r2SCAN meta-GGA run on Ti2ReCo (Fm-3m) finished: G = 104 GPa, Young's modulus E = 265 GPa
r2SCAN with HSE06 band edges run on Al2O3/Ir3In interface (remark: a learned potential made the glass; doubtful) finished: p-SBH = 3.95 eV
r2SCAN+rVV10 run on tetragonal NbP (103) grown on cubic CaS (100), coincidence cell 2 finished: minimum atom–atom distance between film and substrate = 2.69 angstrom, interfacial dipole = 1.33 eV
r2SCAN+rVV10 run on Fm-3m BaF2(111) on F-43m ZnTe(111)A, fit 3 finished: W_sep = 0.628 J m⁻², minimum atom–atom distance between film and substrate = 2.10 angstrom, interfacial dipole = -1.01 eV
r2SCAN+rVV10 run on monoclinic TaON (100) grown on hexagonal CdSe (11-20) finished: W_sep = 0.812 J m⁻², minimum atom–atom distance between film and substrate = 2.25 angstrom, interfacial dipole = 0.374 eV
r2SCAN+rVV10 run on Fm-3m BaF2(111) on P-3m1 HfS2(0001) finished: W_sep = 0.232 J m⁻², minimum atom–atom distance between film and substrate = 3.01 angstrom, interfacial dipole = 0.203 eV
r2SCAN+rVV10 run on monolayer MoSe2 on In(101) finished: unrelaxed W_sep = 0.454 J m⁻², interfacial spacing = 3.23 angstrom, work function Φ of the contact = 3.92 eV, vacuum level shift on adding the 2D layer = 0.262 eV
r2SCAN meta-GGA run on Al2WO6 (P42/mnm) finished: G = 144 GPa, Young's modulus E = 361 GPa
r2SCAN+rVV10 with HSE06 band edges run on hexagonal AlN (0001)A covered by hexagonal Ti2GaN (0001), coincidence cell 2 (remark: this method failed a lab check: a barrier's change between two metals on one substrate) finished: n-SBH = 2.61 eV, p-SBH = 3.03 eV
r2SCAN meta-GGA run on dinickel orthosilicate (Fd-3m) finished: net magnetization = 0.0 μB per atom
r2SCAN+rVV10 run on RhTe2/ML HfS2 finished: unrelaxed W_sep = 0.268 J m⁻², interfacial spacing = 3.36 angstrom, work function Φ of the contact = 5.18 eV, vacuum level shift on adding the 2D layer = 0.0406 eV
r2SCAN+rVV10 run on rhombohedral Al2O3 (0001) grown on orthorhombic RbO (011) finished: W_sep = 1.33 J m⁻², minimum atom–atom distance between film and substrate = 1.78 angstrom, interfacial dipole = 2.31 eV
r2SCAN+rVV10 run on hexagonal BN (0001) grown on trigonal Mg3Sb2 (10-11) finished: W_sep = 0.314 J m⁻², minimum atom–atom distance between film and substrate = 2.57 angstrom, interfacial dipole = -0.856 eV
r2SCAN meta-GGA run on Mn2Fe3B2 (I41/amd) finished: epitaxial strain on MgO(001) at the optimal symmetry-conserving lattice match = 2.5 %, minimal coincident interface area (MCIA) with MgO(001) at 2% tolerance = 141 Å², in-plane strain for the best simple symmetry-conserving match to (001)-oriented MgO = 2.5 %, in-plane strain for the best simple epitaxial match to (001)-oriented MgO = 2.5 %
r2SCAN+rVV10 with HSE06 band edges run on SiO2 (001) [P41212]/hexagonal AlN (10-10) heterojunction finished: valence band offset of SiO2 with respect to AlN = -1.61 eV, conduction band offset of SiO2 with respect to AlN = 0.306 eV
r2SCAN+rVV10 with HSE06 band edges run on orthorhombic ZnSiN2 (010) covered by hexagonal V2AlC (0001) (remark: this method failed a lab check: a barrier's change between two metals on one substrate) finished: n-SBH = 1.84 eV, p-SBH = 3.04 eV